We ran DFT (PBEsol) on CdS (cadmium sulphide) (P63mc, No. 186) and found that its ρ_calc is 4.835 g/cm³, its avg. NN distance rNN is 2.526 angstrom, its unit-cell parameter a is 4.126 angstrom, its c is 67.32 angstrom and its mean Cd-site bond distance (CN = 4) is 2.526 angstrom. Experimentally, CdS (hexagonal, P63mc) has a density of 4.82 g/cm³ (298 K).
We ran DFT (r2SCAN) on SnSiO4 (Cc) (+1.2% uniaxial strain along [010]) and found that its me* is 0.53 mₑ.
We ran AM05 on Hf3ZrC4 (R-3m) (-2.25% uniaxial strain along [0001], other dimensions held) and found that its density of states within about 0.2 eV of the Fermi energy is 0.142 states/eV per atom.
We ran PBE+D3(BJ) on ordered In0.5Ga0.5S (P63mc, No. 186) and found that its stiffness matrix element C13 is 11.32 GPa, its stiffness matrix element C33 is 40.14 GPa and its stiffness matrix element C44 is 10.02 GPa.
When intermetallic Mn2Ni4InGa (R-3m, No. 166) is calculated with MACE-MPA-0 (machine-learned potential), the formation enthalpy is -0.20 eV per atom.
We ran PBE+D3(BJ) on MoSeTe (P-6m2, No. 187) and found that its calculated band gap is 0.60 eV.
We ran AM05 on intermetallic Au3Ag3Sn2 (P-6m2, No. 187) (remark: doubtful: it includes the strain energy of another functional's geometry) and found that its formation enthalpy is -0.07 eV per atom.
We ran PBE+D4 on MgGaAlO4 (magnesium gallium aluminum oxide) (Imma, No. 74) (-1.6% uniaxial strain along [100]) and found that its me* is 0.33 mₑ.
We ran DFT (r2SCAN) on ZrNCl (zirconium nitride chloride) (R-3m, No. 166) and found that its me* is 0.81 mₑ.
We ran DFT (PBEsol) on InBAl2P4 (P3m1, No. 156) and found that its ρ_calc is 3.261 g/cm³, its avg. NN distance rNN is 2.249 angstrom, its unit-cell parameter a is 3.751 angstrom, its c is 12.68 angstrom and its mean B-site bond distance (CN = 4) is 2.182 angstrom.
We ran SevenNet-0 (machine-learned potential) on ordered Mg0.75Cd0.25O (Pm-3m, No. 221) (on the lattice of Mg3ZnO4) (remark: without LO-TO splitting) and found that its highest Γ-point phonon frequency is 613 cm⁻¹.
When ScInO3 (scandium indium oxide) (R3c, No. 161) is calculated with B3LYP, the calculated direct band gap is 4.533 eV.
When ordered W0.5Mo0.5O3 (P4/nmm, No. 129) (P4/nmm order with 100% unlike pairs) is calculated with DFT (r2SCAN), the formation enthalpy is -2.17 eV per atom.
When ordered GeS0.4Se0.6 (R-3m, No. 166) is calculated with PET-OMat-S (machine-learned potential), the cell volume per atom is 21.7 Å³/atom.
We ran HSE06@PBE on a 2D form of In2GaSb3Se9 and found that its calculated direct band gap is 1.433 eV.
When Al5BN6 (R3, No. 146) is calculated with DFT (PBEsol), the me* is 0.35 mₑ.
When VPdGe (vanadium palladium germanide) (P4/nmm, No. 129) is calculated with DFT (PBE), the cell volume per atom is 15.2 Å³/atom.
When ZrNbN2 (zirconium niobium nitride) (P-3m1, No. 164) is calculated with DFT (PBEsol), the cell volume per atom is 11.4 Å³/atom.
We ran DFT (PBEsol) on Au2Bi2SnSb (gold bismuth tin antimonide) (Pmm2, No. 25) and found that its cell volume per atom is 26.7 Å³/atom.
We ran DFT (r2SCAN) on YF3 (yttrium trifluoride) (R-3c, No. 167) and found that its calculated direct band gap is 8.035 eV.
We ran r2SCAN+D3(BJ) on Cs4TiGeCl12 (R-3m, No. 166) (at 8 GPa) and found that its calculated direct band gap is 2.446 eV.
When ZrTe5 (Cmcm) (+2% uniaxial strain along [100]) is calculated with PBE+D3(BJ), the cell volume per atom is 32.5 Å³/atom.
When HfSnSi2O8 (P2, No. 3) (-1% biaxial strain in the (010) plane) is calculated with DFT (PBE), the unit-cell parameter a is 5.269 angstrom, the length of lattice vector b is 5.438 angstrom, the c is 5.271 angstrom, the ρ_calc is 5.965 g/cm³, the avg. NN distance rNN is 1.839 angstrom and the minimum distance from Si to its nearest neighbors is 1.792 angstrom.
When SnPbCd2Zn4Te8 (Pm, No. 6) (+2.4% biaxial strain in the (010) plane) is calculated with DFT (r2SCAN), the ΔE vs. the undeformed cell is 5.780 meV atom⁻¹ and the average of the two in-plane principal stresses (tension taken as positive) is 1.230 GPa.
We ran GW (G₀W₀@LDA) on zinc-blende ZnS (-1% biaxial strain in the (001) plane) and found that its calculated direct band gap is 3.393 eV. As measured, unstrained ZnS (zinc blende, F-43m) has a band gap of 3.7 eV.
When ordered Zr0.8Ti0.2N (C2/m, No. 12) is calculated with DFT (PBEsol), the density of states within about 0.2 eV of the Fermi energy is 0.372 states/eV per atom.
We ran revPBE on Ti2TaNbSi8 (titanium tantalum niobium silicide) (Cm, No. 8) (+1% uniaxial strain along [001]) and found that its density of states within about 0.4 eV of the Fermi energy is 0.406 states/eV per atom.
We ran r2SCAN+rVV10 on PbO (lead monoxide) (Cmce, No. 64) (remark: doubtful) and found that its formation enthalpy is -1.34 eV per atom. Experimentally, PbO (phase not stated) has a formation enthalpy of -217.86 kJ/mol (298 K).
We ran PET-OMAD-S (machine-learned potential) on Hg3Zn2Se2Te3 (R3m, No. 160) and found that its formation enthalpy is -0.26 eV per atom.
We ran DFT (LDA) on fluorite-type magnesium fluoride and found that its lowest optical phonon frequency at Γ (imaginary shown as negative) is 279.2 cm⁻¹, its direction-averaged optical dielectric constant is 2.174, its directionally averaged long-wavelength refractive index is 1.474 and its birefringence (ne − no) is 0.000. Experimentally, MgF2 (P42/mnm) has a refractive index of 1.35 (infrared) and a size of the birefringence of 0.012 (single crystal, green light, optically positive). Experimentally, MgF2 (rutile, P42/mnm) has an electronic permittivity of 1.9.
We ran DFT (PBE) on ordered InP0.5As0.5 (P-4m2, No. 115) (at 1 GPa) and found that its dilatation ΔV/V is -1.824 %.
When InGaAsSb (R3m) (-1.5% biaxial strain in the (0001) plane) is calculated with PET-OMAD-S (machine-learned potential), the cell volume per atom is 28.0 Å³/atom.